DFT results

an isolated pair of neutral V and Au atoms (lowest electronic state found, relative to the separate atoms) was studied in scalar-relativistic Hartree-Fock (remark: not checked against measurements), where its interaction energy at a separation of 0.3 Å equals 10116.6 eV, its interaction energy at a separation of 0.35 Å equals 6756.6 eV, its interaction energy at a separation of 0.4 Å equals 4613.3 eV, its interaction energy at a separation of 0.45 Å equals 3242.0 eV, its interaction energy at a separation of 0.5 Å equals 2346.3 eV and its interaction energy at a separation of 0.6 Å equals 1299.5 eV.
Within r2SCAN ΔSCF on r2SCAN+rVV10 geometries, a surface O atom (bonded to 3 Zr, and to Si of the adsorbate; 0.2 Å below the adsorbate-free surface's top heavy atom) beside reacted Si2Cl6 (split into Cl4Si2 (on O and Zr) and 2 × Cl (on Zr)) on ZrO2(-111) (monoclinic, clean surface) (adsorbate coverage of 0.75 per nm²) (remark: its lab check passed, but had no case like this; other products may be lower) is found to have an O 1s core-electron binding energy (CEBE) from the adsorbate-free substrate's vacuum level on a scale anchored to one measured line of 537.06 eV, a ΔBE(O 1s) vs. the substrate peak of 1.92 eV, an initial-state O 1s chemical shift referenced to the substrate signal of 1.32 eV and an O 1s XPS shift due to final-state effects, measured from the substrate's own peak of 0.60 eV.
An H on metal at an O vacancy holding one H (charge +1) in amorphous phase of In-Ga-Zn-O with 2:1:1 cation stoichiometry was studied in LAK on r2SCAN geometries (remark: such values missed their lab check, which had only other elements; a learned potential made the glass; some sites include a lasting rearrangement of the glass), where its size of the quadrupole coupling C_Q of ²H (mean over the 4 sites where it's bonded to 2 In and 1 Zn) equals 0.032 MHz and its size of the quadrupole coupling C_Q of ²H (mean over the 3 sites where it's bonded to 1 In and 1 Ga) equals 0.065 MHz.
A surface O atom (bonded to 3 Hf; 3.9 Å below the adsorbate-free surface's top heavy atom) beside intact adsorbed Si(OEt)4 on amorphous HfO2 with 6.7 OH per nm² (coverage 0.84 per nm²) was studied in r2SCAN on r2SCAN+rVV10 geometries (remark: one small patch, and a learned potential made the glass; a bond of the surface opens), where its ground-state Bader charge of O equals -1.25 e and its final-state partial charge on O from Bader analysis, including the charge of the core hole equals -0.77 e.